TiZnPt10P2 [#139] by DFT (r2SCAN) => density 16.71 g/cm^3, mean NN distance 2.539 Å, a-axis lattice constant 5.560 Å, length of lattice vector c 13.67 Å, mean Zn-site bond distance (CN = 12) 2.787 Å
U2Hf [P6/mmm] by DFT (r2SCAN) => density 17.83 g/cm^3, mean NN distance 2.863 Å, a-axis lattice constant 4.914 Å, length of lattice vector c 2.915 Å, mean Hf-site bond distance (CN = 14) 3.150 Å
SnMo2Se4Te2 [#8] by r²SCAN+rVV10 => density 6.676 g/cm^3, mean NN distance 2.602 Å, a-axis lattice constant 13.43 Å, lattice parameter b 3.431 Å, length of lattice vector c 10.69 Å, lattice parameter β (conventional cell) 117.0 deg
CrRh3 [#221], (001) biaxial strain, ε = -2% by DFT-PBEsol => density 11.73 g/cm^3, mean NN distance 2.591 Å, shortest Rh–X distance (X in the first shell) 2.591 Å, maximum distance from Rh to its first-shell neighbors 2.640 Å, (001) out-of-plane strain 1.693 %
Fe2PdCo6 [#12] by DFT-PBEsol => density 9.463 g/cm^3, mean NN distance 2.445 Å, a-axis lattice constant 7.941 Å, lattice parameter b 3.539 Å, length of lattice vector c 7.536 Å, lattice parameter β (conventional cell) 108.7 deg
Th2NiSnN2As2 [#115] by DFT (r2SCAN) => density 8.913 g/cm^3, mean NN distance 2.503 Å, a-axis lattice constant 4.047 Å, length of lattice vector c 9.322 Å, mean Ni-site bond distance (CN = 8) 2.764 Å
Pd2SiGe2 [#160] by DFT (r2SCAN) => density 6.203 g/cm^3, mean NN distance 2.385 Å, a-axis lattice constant 3.942 Å, length of lattice vector c 46.10 Å, mean Pd-site bond distance (CN = 4) 2.461 Å
In2Al4P3As3 [#156] by DFT (r2SCAN) => density 3.880 g/cm^3, mean NN distance 2.433 Å, a-axis lattice constant 4.039 Å, length of lattice vector c 19.85 Å, mean As-site bond distance (CN = 4) 2.516 Å
Cd2HfZrN4 [#74], Imma-ordered, unlike-pair fraction 46% by DFT (r2SCAN) => density 8.951 g/cm^3, mean NN distance 2.281 Å, a-axis lattice constant 6.592 Å, lattice parameter b 6.630 Å, length of lattice vector c 9.348 Å
SbSiSe [#129] by r²SCAN+rVV10 => density 5.643 g/cm^3, mean NN distance 2.768 Å, a-axis lattice constant 3.639 Å, length of lattice vector c 10.17 Å, mean Sb-site bond distance (CN = 8) 2.961 Å
Nb2Rh2In [#139] by DFT (r2SCAN) => density 9.991 g/cm^3, mean NN distance 2.722 Å, a-axis lattice constant 3.229 Å, length of lattice vector c 16.15 Å, mean Nb-site bond distance (CN = 14) 2.963 Å
Cd3ZnS2Te2 [Pm] by hybrid DFT (HSE06) => density 5.230 g/cm^3, mean NN distance 2.530 Å, a-axis lattice constant 7.481 Å, lattice parameter b 4.325 Å, length of lattice vector c 7.523 Å, lattice parameter β (conventional cell) 109.7 deg